When the Si$_2$CGe(11$\bar{2}$0) surface (space group P3m1) (3.4 Å film) is calculated with DFT (PBEsol), the γ$_{surf}$ is 0.52 J/m2.
We ran DFT (PBE) on a sheet of Bi2Sb2SeS2Te3 and found that its maximum phonon frequency at Γ (simulation cell) is 227.6 1/cm and its E$_{mix}$ (reference: Bi$_2$Sb$_2$Se$_3$Te$_3$ and Bi$_2$Sb$_2$S$_3$Te$_3$ sheets of the same type) is -1.496 meV/atom.
We ran PBE+D3(BJ) on a 2D slab of Sb$_4$SeS$_5$ (space group Cm) (3 layers) (remark: doubtful) and found that its ionisation energy is 5.06 eV.
We ran DFT-LDA on the L11 NiCu(11$\bar{2}$0) surface (4.9 Å film) (remark: doubtful: it includes the strain energy of another functional's geometry) and found that its γ$_{surf}$ is 2.62 J/m2.